Simulation summary

Crystal	Symmetry	System	Theory	Remark	Result
titanium-doped HfO2, orthorhombic, space group Pbcn (No. 60), 6.25% cation-site doping	-	coherent with the (001) plane of the polar phase at -2% biaxial strain, in its own most stable orientation, one SQS supercell (Hf30Ti2O64)	DFT (r2SCAN)	not checked against measurements	relative energy (polar Pca2_1 film = 0) -34.2 meV per formula unit
two-layer SnSe2 with antiparallel alignment and atomic planes ordered AbC AcB from bottom to top	-	site letters run upward, cations lowercase and anions uppercase, external field D/ε0 measured along the upward surface normal, nuclei fixed	rev-vdW-DF2	not checked against measurements	calculated bandgap at an external field of -2 V/nm 0.482 eV; calculated bandgap at an external field of -1 V/nm 0.511 eV; calculated bandgap at an external field of -0.4 V/nm 0.525 eV; calculated bandgap at an external field of 0 V/nm 0.532 eV; calculated bandgap at an external field of 0.4 V/nm 0.537 eV; calculated bandgap at an external field of 1 V/nm 0.542 eV
Ni2Si	Pnma	randomly distributed substitutional Ni on Si sites, Si-site fraction 19%, overall site fraction 6.2/100	DFT (PBEsol)	-	DOS at E_F 0.61 states/(eV atom)
the reaction CH2N* → HCN* + H* on Si-terminated NiSi2(111)	-	-	optB88-vdW//rev-vdW-DF2	the same calculation in rev-vdW-DF2 missed its lab check; the barrier may be too low, as DFT didn't follow the whole path	activation barrier relative to the adsorbed reactant 1.26 eV
amorphous InGaZnO_x (In/Ga/Zn molar ratio 2/1/2)	-	In atom (neighbours O at 2.11, 2.19, 2.20, 2.20, 2.21 and 2.62 Å; nearest metal Zn at 3.09 Å; 4.89 Å from the defect) at an O vacancy (charge +1; the missing O was bonded to 2 In and 2 Zn; nearest metals In at 2.3 Å, In at 2.3 Å, Zn at 2.7 Å, Zn at 3.1 Å and In at 3.7 Å)	DFT (r2SCAN)	not checked against measurements; a learned potential made the glass; it may ionize in a larger cell; this method's Ga and In couplings were 30 to 70% too small in two measured radicals; the isotropic part lacks core polarization; this form is never the stable one in HSE06	isotropic hyperfine constant A_iso of ¹¹⁵In 274 MHz; principal ¹¹⁵In hyperfine coupling constant of least magnitude 272 MHz; intermediate-magnitude principal value of the ¹¹⁵In hyperfine tensor 272 MHz; largest-magnitude principal value of the ¹¹⁵In hyperfine tensor 279 MHz
pristine Mo(110)	-	reaction HfCl4 → HfCl3* + Cl* at a full inhibitor layer of bis(dimethylamino)dimethylsilane (bound by SiMe2(NMe2)2 → SiC6H17N2* + ½ H2; 2.0 per nm²), 1.54 nm² surface unit cell	r2SCAN+rVV10	not checked against measurements; the inhibitors move aside, over an unknown barrier; the top may be a constrained point on the way into the layer	saddle-point energy relative to the isolated reactants 0.08 eV; ΔE‡ shift of the TS level by the inhibitor (inhibited − uninhibited, best site on each) 3.26 eV
amorphous InGaZnO_x (In/Ga/Zn molar ratio 2/3/1)	-	O atom (neighbours Ga at 1.90 Å (which has 5 O), In at 2.16 Å (5 O), In at 2.17 Å (6 O); 3.92 Å from the defect) at an O vacancy (charge 0; the missing O was bonded to 1 In and 2 Ga; nearest metals Ga at 1.4 Å, Ga at 1.7 Å, In at 2.3 Å, Ga at 3.5 Å and Zn at 3.6 Å)	LAK ΔSCF on r2SCAN geometries	not checked against measurements; a learned potential made the glass	O 1s core-level shift (CLS) from the mean O binding energy in the pristine film -0.39 eV
gaseous bis(diethylamino)silane (SiH2(NEt2)2)	-	Si atom (bonded to 2 H and 2 N), in the isolated-molecule limit	PBEsol ΔSCF on r2SCAN+rVV10 geometries	-	Si 2p3/2 binding energy (referenced to the vacuum level, calibrated to one measured line) 106.06 eV; shift in Si 2p3/2 core ionisation energy relative to silicon attached to 4 H in SiH4 gas -1.04 eV
Ge-substituted rutile TiO2 (1 Ge_Ti per 8-f.u. cell)	-	(110) epi film, biaxial strain -2%, SG C2/m, ideal rutile axes a ≤ b	PBEsol on r2SCAN+rVV10 geometries	not checked against measurements; for one orientation of the dopants	average a-axis dynamical effective charge of oxygen -2.84 e; mean O BEC along b -2.84 e; average Born effective charge of O along the c axis -3.46 e
a free-standing (100) film of 8 cation layers cut from tetragonal (P42/nmc) HfO2	-	indexed on a 3.6 × 3.6 × 5.2 Å cell, with 1 × (O replaced by 2 Cl) on each face per 37 Å² cell	LDA on r2SCAN+rVV10 geometries	not checked against measurements; it may have no barrier to the lower form; rough, as the bare film leaves this phase; only metastable	surface reaction energy for HCl on the bare film, per O swapped for 2 Cl with H2O eliminated (negative if downhill) -1.930 eV
rutile SnO2	-	substitutional Ca on the Sn site (CaSn), charge -2, atom: Sn with 6 O at 1.99 to 2.09 Å, 3.2 Å from the defect	HSE06 ΔSCF on r2SCAN geometries	such values missed their lab check, which had only other elements	binding-energy shift of the Sn 3d photoemission peak from its position in the defect-free material -1.04 eV
hexagonal GaN	-	Al–N defect pair (Al_Ga–N_i), charge +1, spin 1, about Cs symmetry, nucleus: Ga with 4 N at 1.90 to 1.98 Å, 2.68 Å from the atom with the most spin	hybrid DFT (HSE06)	the isotropic part lacks core polarization	gallium-69 hyperfine parameter along the principal axis of weakest coupling 32.9 MHz; intermediate-magnitude principal value of the ⁶⁹Ga hyperfine tensor 33.2 MHz; principal value of A(⁶⁹Ga) with the greatest magnitude 66.2 MHz
gas-phase reaction Rh(MeCp)(cod) + H2 → RhH(cod) + MeCpH	-	cod: 1,5-cyclooctadiene	PBE0-D3(BJ)	not checked against measurements	enthalpy change of the reaction at 298 K 203.0 kJ mol⁻¹; reaction entropy ΔS_r (298 K, 1 bar) 78 J/(mol K)
gas-phase reaction Ru(acac)2(CO)2 → Ru(acac)2(CO) + CO	-	acac: acetylacetonato	ωB97M(2)//PBE0-D3(BJ)	this method missed its lab check	ΔH_diss(298 K) of the bond 173.2 kJ mol⁻¹
the gas-phase reaction InEtCl2 → InCl2 + Et	-	-	a collision-limit estimate on r2SCAN-D4//PBE0-D3(BJ)	not checked against measurements	log₁₀ of the upper-bound high-pressure-limit rate coefficient in s⁻¹ at 200 °C -4.5; log₁₀ of the upper-bound high-pressure-limit rate coefficient in s⁻¹ at 300 °C -0.4; log₁₀ of the upper-bound high-pressure-limit rate coefficient in s⁻¹ at 400 °C 2.6
pristine Ru(0001)	-	reaction Ta(NMe2)5 → Ta(NMe2)4* + NMe2* (Ta(NMe2)5 = pentakis(dimethylamido)tantalum) at a full inhibitor layer of bis(dimethylamino)dimethylsilane (bound by SiMe2(NMe2)2 → SiC6H17N2* + ½ H2; 1.9 per nm²), less one molecule per cell,, lateral cell area 1.57 nm², under 10 Pa of gas	transition-state theory on r2SCAN+rVV10	not checked against measurements; an unconfirmed saddle; the inhibitors move aside, over an unknown barrier; the product can fall back, so it assumes a further step that takes 1 s; with estimated vibrations	common logarithm of the net per-site reaction rate in s⁻¹ at 150 °C, competition from other reactions ignored -3.0; common logarithm of the net per-site reaction rate in s⁻¹ at 250 °C, competition from other reactions ignored -5.7; common logarithm of the net per-site reaction rate in s⁻¹ at 350 °C, competition from other reactions ignored -7.8
gas-phase reaction SiCl2(NH2)2 → SiCl2(NH2) + NH2	-	-	r2SCAN-D4//PBE0-D3(BJ)	not checked against measurements	ΔH_diss(298 K) of the bond 436.0 kJ mol⁻¹
m-Hf0.5Zr0.5O2 (110) slab in vacuum (P21/c, 8 cation layers)	-	Hf/Zr/Hf/Zr plane sequence, 3 substitutional NH on O sites per side per 38 Å² cell	r2SCAN+rVV10	not checked against measurements; sensitive to the arrangement of H	unsigned vacuum potential jump ΔV_vac between opposite faces 0.01 eV; ionisation energy minus that of the adsorbate-free film (taken from the bulk valence band edge, mean of both sides) -0.72 eV
α-quartz SiO2	P3221	C–H defect pair (C_Si–H_i), charge 0, spin 1/2, about C1 symmetry, nucleus: H with 1 O at 0.96 Å, part of the defect, 2.52 Å from the atom with the most spin	PBEsol on HSE06 geometries	this charge is never the stable one	¹H Fermi contact coupling 0.12 MHz; ¹H dipolar hyperfine coupling T (A∥ = a_iso + 2T) 2.50 MHz; local spin population from Voronoi analysis 0.008 electrons
β-Si3N4(0001) terminated with 6.0 OH nm⁻² and 6.0 NH nm⁻²	-	ordered monolayer of the aminosilane C12H29NSi (O-H* + R-SiMe2(NMe2) → O-SiMe2R* + HNMe2, R = octyl), areal density 2 nm⁻², 1-molecule supercell	r2SCAN+rVV10 on rev-vdW-DF2 geometries	not checked against measurements	grafting energy per molecule from the vapour onto the ungrafted surface (favourable when negative) -1.32 eV
diamond cubic Si	Fd-3m	interstitial Ca, charge +1, spin 1/2, about C3v symmetry, nucleus: Si with 4 Si at 2.34 to 2.49 Å and 1 Ca at 2.81 Å, 2.81 Å from the atom with the most spin, mean of 3 alike	DD-PBE0 on HSE06 geometries	probably depends on the cell's size; the isotropic part lacks core polarization	A_iso(²⁹Si) 2.90 MHz; ²⁹Si anisotropic HFCC A_aniso (A∥ = A_iso + 2A_aniso) -1.06 MHz
single Mg-for-Si substitution in the top atomic layer of the Si-terminated (112) facet of tetragonal-phase MoSi2	-	-	RPBE on rescaled rev-vdW-DF2 geometries	the same calculation in rev-vdW-DF2 missed its lab check on pure metals	substitution energy E_sub (Mg on the Si site, elemental solid reference states) -0.21 eV; segregation energy ΔE_seg referenced to a like site 4.4 Å beneath the surface (negative values favour this site) -1.68 eV
gas-phase reaction AlF3 + H2O → AlF2(OH) + HF	-	-	CCSD(T)//PBE0-D3(BJ)	not checked against measurements	enthalpy change of the reaction at 298 K 40.0 kJ mol⁻¹
orthorhombic perovskite PbZrO3	Pbam	substitutional Mg on the Zr site (MgZr)	DD-RSH-CAM	this charge state isn't settled	r_min(Mg–O), charge state q = 0 2.02 Å; displacement of Mg from the lattice site in charge state 0 0.14 Å; r_min(Mg–O), charge state q = -2 2.01 Å; displacement of Mg from the lattice site in charge state -2 0.09 Å
cadmoselite (CdSe)	-	substitutional Li on the Cd site (LiCd), μ_i = μ_i(pure element) for every species	rev-vdW-DF2 with HSE06 band edges	not checked against measurements	E_form (E_F at midgap) -0.37 eV; favoured charge state with the Fermi energy at the middle of the band gap -1 e
amorphous Al2O3	-	reaction Al-O + HCl → Al-Cl + H-O of one molecule with one Al-O bond, at one 1.88 Å bond picked for a low transition state, with the attacked Al bonded to 5 O, and the leaving O to 3 Al at angles of 94° and 131° to the bond	PBE0-D3(BJ) on r2SCAN+rVV10 geometries	a learned potential made the glass; the molecule falls apart with no barrier; the attacked bond doesn't fully break	calculated Γ-point electronic gap of the cell in the reaction's final state 6.23 eV
gas-phase reaction Hf(CH3O)3Cp + Si(OH)(NH2)3 → Hf(OSi(NH2)3)(CH3O)3 + CpH	-	second reactant: a molecular model of a silanol on nitride; surface modeled: silicon nitride	PBE0-D3(BJ)//ωB97X-D3(BJ)	not checked against measurements; another of the model's groups binds in the highest saddle, which may lie too low	activation enthalpy at 298 K relative to the separated reactants on the singlet surface 3.8 kJ mol⁻¹
NiAl	Pm-3m	Mn on Ni's site	DFT (r2SCAN)	not checked against measurements	defect formation energy of dissolved Mn, chemical potentials fixed by bulk Mn and bulk Ni 1.20 eV
dissociation of adsorbed AlH3Cl into AlH3* and Cl* on Al-terminated Al3Ti(110)	-	-	RPBE//rev-vdW-DF2	this method puts whole depositions too far uphill	reaction energy E_rxn, non-interacting separate adsorbates 0.09 eV
Ru substituting for Sc at the Σ5 (310)[001] symmetric tilt grain boundary in L1_2-Al3Sc	-	1 solute atom per 1.06 nm²	DFT (r2SCAN)	not checked against measurements	change in ideal work of separation per segregant atom, Rice-Wang thermodynamic model, segregant remaining at its as-fractured site (negative if embrittling) 1.57 eV; change in work of separation per unit area (solute left in its as-cleaved position) 0.24 J/m^2; free surface segregation energy E_seg (bulk Al3Sc substitutional reference, solute not moved from its as-cleaved site, exothermic negative) 0.49 eV
gaseous TaF5(PH3)	-	name: pentafluoro(phosphine)tantalum	ωB97X-D3(BJ)	-	smallest tantalum–fluorine internuclear separation (central atom to ligand) 1.857 Å; longest center-to-ligand Ta–F distance 1.888 Å; Ta–P distance 2.739 Å; smallest angle subtended at tantalum by two bonded fluorine atoms 88 °; maximum F-Ta-F angle 161 °; narrowest F–Ta–P angle 79 °
O-site N dopant in a-InGaZnO4 (270 K/ps quench)	-	-	DFT (r2SCAN)	a learned potential made the glass; not checked against measurements, and a related check on crystals missed; a single hole may be bound too weakly	standard deviation over sites of the effective correlation energy U 0.49 eV